Simulation summary

According to rev-vdW-DF2, ordered MoSe0.5Te1.5 in #156 (-1.6% [0001] uniaxial strain) has an average lateral strain of 0.133 %.

At the PBE+D3(BJ) level, BiSb3Te6 in #160 (-0.5% [1-100] uniaxial strain) shows an average lateral strain of 0.163 %.

According to GGA-PBE, ordered In0.2Ga0.8As in #160 (-1.6% [1-100] uniaxial strain) has an average lateral strain of 0.380 %.

At the GGA-PBE level, ordered Cd0.5Hg0.5Se in #156 (-2.4% [1-100] uniaxial strain) shows an average lateral strain of 0.847 %.

At the GGA-PBE level, Al2FeLa3O9 in #123 (-3% [001] uniaxial strain) shows an average lateral strain of 0.855 %.

According to rev-vdW-DF2, ScGe2SbTe5 in #156 (+0.5% [1-100] uniaxial strain) has an average lateral strain of -0.140 %.

At the GGA-PBEsol level, TiVO4 in P-421m (-1.5% uniaxial strain along [110]) shows an average lateral strain of 0.423 %.

At the LDA level, MgCdTe2 in P3m1 (-3% uniaxial strain along [11-20]) shows an average lateral strain of 1.013 %.

At the PBE+D3(BJ) level, GaInSSe in #187 (-3% [0001] uniaxial strain) shows an average lateral strain of 0.431 %.

At the GGA-PBE level, hexagonal Ag2O in P-3m1 (+1% uniaxial strain along [11-20]) shows an average lateral strain of -0.365 %.

At the GGA-PBEsol level, AlGaW4C2 in #187 (-1% [0001] uniaxial strain) shows an average lateral strain of 0.432 %.

At the GGA-PBEsol level, w-aluminum nitride (+2.4% [11-20] uniaxial strain) shows an average lateral strain of -0.640 %.